Simulation summary

r2SCAN+rVV10 gives Ag$_{4}$BrCl$_{2}$F in Pmn2$_{1}$ a V/N of 21.0 A^3/atom.

r2SCAN+rVV10 gives LaMnSb3 in Pbcm a number of 5s electrons per antimony atom in filled states of 1.7, an occupied Sb 5s band centre relative to E$_{F}$ of -9.42 eV, a number of 5p electrons per antimony atom in filled states of 3.5 and an occupied Sb 5p band centre relative to E$_{F}$ of -2.87 eV.